DFT results

| formula | symmetry | functional | result |
|---|---|---|---|
| monoclinic AuMnI6 | C2/m, monoclinic | r2SCAN+U+rVV10 | nearest neighbours (Au–I) 2.66 Å; nearest neighbours (Mn–I) 2.72 Å |
| hexagonal Ga3PtCa3Si2 | P-62m, hexagonal | r2SCAN meta-GGA | nearest neighbours (Ga–Si) 2.68 Å; nearest neighbours (Pt–Ga) 2.72 Å; nearest neighbours (Ca–Pt) 2.91 Å |